DFT results

Sn3CrGaZn7ON11 [Pmn2_1], (010) slab, spin-restricted by r²SCAN => surface energy σ 0.92 J m-2
silver palladium aluminum oxide (AgPdAl2O4) [R-3m], (10-14) slab by r²SCAN => work function 4.72 eV
Hf2B2N [R-3m] by r²SCAN => electrical resistivity due to phonon scattering at room temperature in the direction of highest conductivity, calculated with r²SCAN 10.52 uOhm cm, resistivity anisotropy ρ_max/ρ_min (r2SCAN) 1.05, phonon-limited resistivity at 77 K from the Ziman formula (r2SCAN) 1.06 uOhm cm, temperature coefficient of the phonon-limited resistivity at room temperature in r2SCAN 0.456 % per K, τ_Drude (300 K, r2SCAN) 12.1 fs, r2SCAN plasma frequency 6.15 eV
KBaCu [P-3m1], spin-orbit: if heavy by r2SCAN with the coupling to phonons => Sommerfeld coefficient γ (r2SCAN, SOC-corrected where applicable) 6.00 mJ/(mol K²)
calcium tantalum nitride (CaTaN2) [R-3m], (10-14) slab by PBEsol => work function 2.14 eV
gold indium oxide (Au3InO6) [R-3] by r²SCAN => volume 12.9 Å³ per atom
LiBa4CrRe2O12 [R-3m] by r2SCAN+U => density 7.47 g/cc, signed distance to the hull of all other phases (positive above) 9 meV atom⁻¹, DOS at E_F 0.31 per eV per atom
mercury iron sulfide (Hg3FeS4) [Pmm2] by r²SCAN => site magnetic moment (max.) 3.27 μ_B, volume magnetization μ_0M 0.00 T, ferromagnetic stabilization energy relative to the lowest competing magnetic order -99 meV per magnetic atom
chalcopyrite beryllium silicon nitride [I-42d] by evGW0 => theoretical energy gap 5.89 eV
PtVO4 [C2/m] by r2SCAN+U => shear modulus G 34 GPa, tensile modulus 91 GPa
Al20Si4P15 [Pmma] by PBEsol => net magnetization 0.00 μ_B/atom
Na3P [Fm-3m] by r2SCANh => theoretical smallest valence-to-conduction band separation at the same k-point 1.73 eV, density 2.01 g/cc [experiment: Na3P (Na3As type, P63/mmc): density 1.74 g/cm³ (298 K)]